Calculations on Ga2Al2NAs3 in Pm, monoclinic with PBE (remark: doubtful) yield a density of states N(E) averaged over approximately E_F ± 0.4 eV of 0.129 states/eV per atom.
With MS2, we obtain for O substituting for C (next to 2 Nb and 4 Ta) in TaNbCN in Pm (25% O) a density of states N(E) averaged over approximately E_F ± 0.4 eV of 0.351 states/eV per atom.
With LDA, we obtain for NiRu3GeSi in Pmn21, orthorhombic a density of states N(E) averaged over approximately E_F ± 0.4 eV of 0.826 states/eV per atom.
Calculations on substitutional Sb on the Si site (SbSi) (next to 1 Si and 3 Sn) in SnGe5Si2 in R3m, rhombohedral (doped with 12.5% antimony) with LDA yield a density of states N(E) averaged over approximately E_F ± 0.4 eV of 0.113 states/eV per atom.
Calculations on η2-AlCu in C2/m with optB88-vdW yield a density of states N(E) averaged over approximately E_F ± 0.4 eV of 0.209 states/eV per atom.
Calculations on a neutral Al vacancy (VAl) (site 2 of 2) in GaAl2 in C2/c, monoclinic (36-atom supercell) with PBEsol yield a density of states N(E) averaged over approximately E_F ± 0.4 eV of 0.402 states/eV per atom.
With LDA, we obtain for Heusler MnCo2Si a density of states N(E) averaged over approximately E_F ± 0.4 eV of 0.527 states/eV per atom, a spin polarization near E_F of 21.62 % and a maximum local spin moment of 2.841 μ_B. In experiments on it, the ordered moment is 3.6 μB (L21, for Mn).
With PBE, we obtain for substitutional Ta on the Hf site (TaHf) in LiYHfZr in P3m1, trigonal (doped with 25% tantalum) a density of states N(E) averaged over approximately E_F ± 0.4 eV of 1.094 states/eV per atom.
With PW91, we obtain for neutral N in an interstitial position (N_i) in TiAl in P-6m2, hexagonal (36-atom supercell) a density of states N(E) averaged over approximately E_F ± 0.4 eV of 0.996 states/eV per atom.
Calculations on NbO in Pm-3m, cubic with PBE yield a density of states N(E) averaged over approximately E_F ± 0.4 eV of 0.403 states/eV per atom.
Calculations on substitutional Cl on the S site (ClS) (next to 2 Ta and 1 W) in TaW2MoS8 in Pmm2, orthorhombic (substitution level 1/16) with GFN1-xTB (tight binding) yield a density of states N(E) averaged over approximately E_F ± 0.4 eV of 0.190 states/eV per atom.
With MS2, we obtain for substitutional C on the N site (CN) (site 2 of 3) in HfZr4N5 in C2/m, monoclinic (substitution level 1/15) a density of states N(E) averaged over approximately E_F ± 0.4 eV of 0.301 states/eV per atom.
With PBE, we obtain for a neutral Ta vacancy (VTa) in TaNbC2 in R-3m, rhombohedral (28-atom supercell) a density of states N(E) averaged over approximately E_F ± 0.4 eV of 0.293 states/eV per atom.
With PBEsol, we obtain for a neutral As-on-Ga antisite in Ga4As3N in P-43m (32-atom cell) (remark: doubtful) a density of states N(E) averaged over approximately E_F ± 0.4 eV of 0.074 states/eV per atom.
With PBE, we obtain for a neutral Co antisite on the Ge site (CoGe) in Ti4Co7Ge6 in Im-3m, cubic (34-atom supercell) a density of states N(E) averaged over approximately E_F ± 0.4 eV of 0.685 states/eV per atom, a spin polarization near E_F of 2.90 %, a net spin magnetization integrated over the cell of 2.854 μ_B and a maximum local spin moment of 1.534 μ_B.
Calculations on Ta2O3Se in P3m1 with PBE+D3(BJ) yield a density of states N(E) averaged over approximately E_F ± 0.4 eV of 0.694 states/eV per atom.
With rSCAN, we obtain for Hf3ZrN4 in Pmmm, orthorhombic a density of states N(E) averaged over approximately E_F ± 0.4 eV of 0.292 states/eV per atom.
With revTPSS, we obtain for TaNb3P2N2 in Pm, monoclinic a density of states N(E) averaged over approximately E_F ± 0.4 eV of 0.408 states/eV per atom.
With LDA, we obtain for Pt in Fm-3m (remark: doubtful) a density of states N(E) averaged over approximately E_F ± 0.4 eV of 1.503 states/eV per atom.
Calculations on Mn substituting for W in WGeSi in I4mm (1 in 9) with PBE yield a density of states N(E) averaged over approximately E_F ± 0.4 eV of 0.248 states/eV per atom, a spin polarization near E_F of 13.61 %, a net spin magnetization integrated over the cell of 1.221 μ_B and a maximum local spin moment of 1.359 μ_B.
With LDA, we obtain for Si5C2Ge3 in Cm, monoclinic a density of states N(E) averaged over approximately E_F ± 0.4 eV of 0.154 states/eV per atom.
Calculations on CuAu-type NiPt with PBE (remark: doubtful: the average over energy may be far from the value at the Fermi level itself, and can even change the other way) yield a density of states N(E) averaged over approximately E_F ± 0.4 eV of 1.450 states/eV per atom.
Calculations on GaGe2SbTe5 in P3m1, trigonal with r²SCAN+rVV10 yield a density of states N(E) averaged over approximately E_F ± 0.4 eV of 0.329 states/eV per atom.
Calculations on a neutral N vacancy (VN) (next to 4 Ta and 2 W) in TaWN2 in Pmm2, orthorhombic (32-atom supercell) with r2SCAN yield a density of states N(E) averaged over approximately E_F ± 0.4 eV of 0.325 states/eV per atom.